When orthorhombic Pb2SO (Pmc21, no. 26) is calculated with r2SCAN, the electron band mass is 0.40 mₑ. We ran r2SCAN+rVV10 on SnGe3SSe3 (R3m) and found that its electron band mass is 0.21 mₑ. When orthorhombic Sc3Al2N5 (Immm, no. 71) is calculated with PBEsol (remark: doubtful), the electron band mass is 0.35 mₑ. When Cu2InAlO4 (R-3m) is calculated with RPBE+D3, the electron band mass is 0.54 mₑ. When triclinic Mg3ZnGe2Si2N8 (P1, no. 1) is calculated with PBE, the electron band mass is 0.28 mₑ. When monoclinic YLuGe2O7 (C2, no. 5) is calculated with PBEsol, the electron band mass is 0.42 mₑ. When a sheet of AuBr (P42/ncm) (2 layers) is calculated with PBE+D3(BJ), the electron band mass is 0.76 mₑ. When rhombohedral Y2Al5InN8 (R-3m, no. 166) is calculated with PBEsol, the electron band mass is 0.43 mₑ. When Li2AgSb (Cmcm) is calculated with PBE (remark: doubtful: the gap is so narrow that the bands may be inverted), the electron band mass is 0.20 mₑ. When a 2D sheet of monoclinic AgP2SbSe6 (C2, no. 5) (1 layer) is calculated with PBE+D3(BJ) (remark: doubtful), the electron band mass is 0.47 mₑ. When TiSiO4 (Pmn21) is calculated with PBE, the electron band mass is 1.20 mₑ. When InGaScAlO6 (R3) is calculated with LDA, the electron band mass is 0.35 mₑ. When a 2D sheet of alpha-GeSe (Pnma, no. 62) (4 layers) is calculated with LDA, the electron band mass is 0.17 mₑ. We ran rev-vdW-DF2 on a 2D sheet of monoclinic MoTeSe (C2/m, no. 12) (1 layer) and found that its electron band mass is 0.57 mₑ. We ran PBEsol on CsNiCl3 (P63/mmc) (remark: doubtful) and found that its electron band mass is 3.57 mₑ. When monoclinic ScCu2InO4 (C2/m, no. 12) is calculated with MS2, the electron band mass is 0.53 mₑ. When orthorhombic Ba3Zr2SnO9 (Cmmm, no. 65) is calculated with LDA, the electron band mass is 0.60 mₑ. We ran GLLB-SC on hexagonal BN (P-6m2, no. 187) and found that its electron band mass is 0.81 mₑ. We ran r2SCAN on monoclinic Cs2LiGaH4F2 (C2/m, no. 12) and found that its electron band mass is 0.61 mₑ. When tetragonal HfTiO4 (I-4m2, no. 119) is calculated with r2SCAN (remark: doubtful), the electron band mass is 0.85 mₑ. When Ba6HfTiO10 (I-42m) is calculated with PBE (remark: doubtful), the electron band mass is 1.15 mₑ. We ran PBE+D3(BJ) on orthorhombic ZnInAlO4 (Imma, no. 74) and found that its electron band mass is 0.26 mₑ. We ran PBE on orthorhombic Al2InGa2P5 (Imm2, no. 44) and found that its electron band mass is 0.18 mₑ. When a 2D sheet of 3R-MoS2 (R3m, no. 160) (1 layer) is calculated with LDA, the electron band mass is 0.46 mₑ.